Formula	System	Theory	Remark	Theoretical electronic band gap (of a single domain, on the supercell's k-mesh) [eV]	Theoretical electronic band gap (with the walls, on the supercell's k-mesh) [eV]	Valence band maximum referenced to the monodomain VBM [eV]	CBM shift with respect to the single domain [eV]
(31$\bar{4}$0)-plane 180° domain wall of wz-GaN	at -1% biaxial strain transverse to the polar axis, IDB* domain wall, kink-to-kink distance 3½ cells, step carried by the kinks already present	HSE06 on r2SCAN+rVV10 geometries	not checked against measurements; small changes of the gap are unreliable	3.28	3.34	-0.02	0.04